Computed values

We ran r2SCAN on Zr at the Mo(001)/TiN(001) coincidence interface (substituting for Mo 3.0 Å from the interface plane, one solute atom per 0.79 nm², matched at 8:9 surface cells, rotated by 45°, TiN strained by -0.7% and -0.7%) (remark: not checked against measurements; an idealized interface, with no sites tried inside the TiN) and found that its impurity segregation energy with respect to the substitutional position in bulk Mo (negative = attractive) is -0.13 eV.
When Cl at the Σ5 (210)[001] symmetric tilt grain boundary in bcc Mo (substituting on the most compressed Mo site, one solute atom per 0.89 nm²) is calculated with r2SCAN (remark: this method missed its lab check), the impurity segregation energy with respect to the substitutional position in bulk Mo (negative = attractive) is -1.13 eV.
We ran r2SCAN on F at the Mo(110)/TaN(0001) coincidence interface with Ta-terminated WC-type TaN (Γ = 1/1.05 atoms/nm², 15:14 interface supercell, twisted by 0.4°, TaN lattice strained 1.4% and -0.7%) (remark: not checked against measurements; an idealized interface, with no sites tried inside the TaN) and found that its E$_{seg}$,min (from a bulk Mo substitutional site, negative if bound) is -1.91 eV.